Calculated properties

| crystal | space group | system | theory | remark | isotropic hf interaction constant a of ⁶⁹Ga [MHz] | b(⁶⁹Ga) (axial hf term, A∥ = a + 2b) [MHz] |
|---|---|---|---|---|---|---|
| wurtzite GaN | P63mc | interstitial Mo, charge +2, spin 1, about Cs symmetry, nucleus: Ga with 4 N at 1.93 to 1.96 Å, 3.88 Å from the atom with the most spin | DD-PBE0 on HSE06 geometries | the isotropic part lacks core polarization | 32.4 | 2.25 |